We ran DFT-r2SCAN on a freestanding [001]-oriented nanowire, 1.54 nm in diameter, of HfSi2 (Cmcm) (42 atoms per unit cell, composition Hf14Si28) (remark: not checked against measurements; partly reconstructed from the ideal cut) and found that its E − E_bulk per atom at 0 K is 0.496 eV atom⁻¹ and its excess energy per unit nominal surface area at 0 K is 1.89 J/m2.